Simulation summary

compound, space group, case, functional, remark, defect formation enthalpy ΔH_f [eV]
Co₅NiSe₈, No. 119, "neutral Ni_Se center (next to 4 Co), 28-site supercell, all Δμ = 0 relative to the elemental phases", r2SCAN+rVV10, doubtful: it includes the strain energy of another functional's geometry, 2.6